Calculated properties

DFT-r2SCAN gives Au4InSn2Sb (I4/mmm) a calculated band gap of 0.00 eV.

DFT-r2SCAN gives Mn1 O1 Zr3 (Cmcm, No. 63) an elastic Debye temperature of 467.4 K.

DFT-PBEsol gives Cr1 Mn3 Mo4 (P4/mmm, No. 123) ((001) plane strained biaxially by +3%) a volume of 13.4 Å³ per atom.

DFT-r2SCAN predicts that Bi1 Br1 Cl1 O4 Sb1 Sr2 (Pm, No. 6) (at 2 gigapascals) has a calculated band gap of 3.81 eV.

PET-OMat-S+D3(BJ) (machine-learned potential) gives Ca2 I1 Sb1 (P3m1, No. 156) (remark: without LO-TO splitting) a highest zone-center phonon frequency of 218 cm⁻¹.

DFT (LDA) predicts that Co4 Fe5 Pt1 (P4/mmm, No. 123) (uniaxial [001] strain of +3.6%) has a net magnetic moment of 2.05 μB per atom.

PET-OMat-S (machine-learned potential) gives Al1 Co4 Ti5 (P4/mmm, No. 123) a formation energy of -0.38 eV per atom.

DFT-HSE06 gives Hg4 Mg1 S2 Se4 Zn1 (Cm, No. 8) a formation energy of -0.58 eV per atom.